Calculated properties

AuTa2 (110) in P42/mnm, outermost layer TaAu (out of TaAu2), subsurface Ta2Au2 and, on the other side, outermost layer Au (out of TaAu2), subsurface Ta6Au2
functional: r²SCAN
surface energy averaged over both terminations: 2.38 J/m^2
directionally averaged mean tensile surface stress f: 2.1 N/m

La9In3C2 in P-3m1, (10-10) surface, ending in 2 La over LaInC, 2 La and LaInC and, on the other side, ending in LaIn over 2 La
functional: r²SCAN
surface energy averaged over both terminations: 0.83 J/m^2
directionally averaged mean tensile surface stress f: 0.6 N/m

57R-SiC in R3m, (10-14) surface, ending in C (out of SiC2) over half a plane of Si, C (out of Si2C), Si, Si3C3 (out of Si4C4), C, SiC, Si (out of SiC), C (out of SiC) and Si and, on the other side, ending in Si (out of SiC) over C (out of SiC), SiC (out of Si4C4), 2 Si (out of Si2C), 2 C, Si, C, half a plane of Si, SiC (out of SiC2) and C
functional: r²SCAN
surface energy averaged over both terminations: 3.73 J/m^2
directionally averaged mean tensile surface stress f: -0.8 N/m
expt.: SiC (hexagonal, P63mc): mean surface energy = 3 J/m²

Al3AuLa (112) in I4mm, outermost layer Au, subsurface LaAl2 and, on the other side, outermost layer Al, subsurface LaAl2
functional: r²SCAN
surface energy averaged over both terminations: 1.22 J/m^2
directionally averaged mean tensile surface stress f: 1.0 N/m

Pb3SnTe4 (210) in Pm-3m, outermost layer Pb2Te2, subsurface PbSnTe2 and, on the other side, outermost layer PbSnTe2, subsurface Pb2Te2
functional: r²SCAN+rVV10
surface energy averaged over both terminations: 0.41 J/m^2
directionally averaged mean tensile surface stress f: 0.1 N/m

AsBaPd (10-10) in P-6m2, outermost layer Pd, subsurface As and, on the other side, outermost layer Ba, subsurface As
functional: r²SCAN+rVV10
surface energy averaged over both terminations: 1.12 J/m^2
directionally averaged mean tensile surface stress f: 0.3 N/m

BiGaPt2Ti2 (112) in I-42d, outermost layer Ti, subsurface Ti and Pt and, on the other side, outermost layer GaBi, subsurface Pt
functional: r²SCAN
surface energy averaged over both terminations: 1.43 J/m^2
directionally averaged mean tensile surface stress f: 0.6 N/m

SeTe4Zn5 (10-10) in P3m1, outermost layer Zn5Te5, subsurface Zn5Te3Se2 and, on the other side, outermost layer Zn5Te3Se2, subsurface Zn5Te5
functional: r²SCAN+rVV10
surface energy averaged over both terminations: 0.38 J/m^2
directionally averaged mean tensile surface stress f: 0.2 N/m

MnFe4Si3 in Amm2, (100) surface, ending in half a plane of Fe over Mn2FeSi3 and, on the other side, ending in half a plane of Fe over Fe3Si3
functional: r²SCAN
surface energy averaged over both terminations: 1.84 J/m^2
directionally averaged mean tensile surface stress f: 1.7 N/m

O24TiV15 (1-11) in P1, outermost layer 8 O, subsurface TiV7 and, on the other side, outermost layer 8 O, subsurface 8 V
functional: r²SCAN
surface energy averaged over both terminations: 1.39 J/m^2
directionally averaged mean tensile surface stress f: 0.5 N/m

V5Mo2 in C2/m, (001) surface, ending in half a plane of Mo over V
functional: r²SCAN
surface energy averaged over both terminations: 3.16 J/m^2
directionally averaged mean tensile surface stress f: 1.9 N/m

Cu2GaAlTe4 in I-42m, (101) surface, ending in Ga over Te and, on the other side, ending in Te over Cu, Te and Al
functional: r²SCAN+rVV10
surface energy averaged over both terminations: 0.74 J/m^2
directionally averaged mean tensile surface stress f: 1.1 N/m

L21 Cu2InSc (100), outermost layer ScIn, subsurface 2 Cu and, on the other side, outermost layer 2 Cu, subsurface ScIn
functional: r²SCAN
surface energy averaged over both terminations: 1.63 J/m^2
directionally averaged mean tensile surface stress f: 1.9 N/m

Ba4O12TiZr3 (100) in I4mm, outermost layer Ba4O4, subsurface Zr3TiO8 and, on the other side, outermost layer Zr3TiO8, subsurface Ba4O4
functional: r²SCAN
surface energy averaged over both terminations: 1.14 J/m^2
offset of occupied surface levels above the VB edge: 0.85 eV
directionally averaged mean tensile surface stress f: 1.7 N/m

InSc2Zn5 (100) in Amm2, outermost layer ScZn2In, subsurface ScZn3 and, on the other side, outermost layer ScZn3, subsurface ScZn2In
functional: r²SCAN
surface energy averaged over both terminations: 1.05 J/m^2
directionally averaged mean tensile surface stress f: 2.0 N/m

La2MgPt2Zn3 (100) in Cm, outermost layer a half-occupied layer of La, subsurface MgZn and, on the other side, outermost layer a half-occupied layer of La, subsurface La and 2 Zn
functional: r²SCAN
surface energy averaged over both terminations: 1.07 J/m^2
directionally averaged mean tensile surface stress f: 1.1 N/m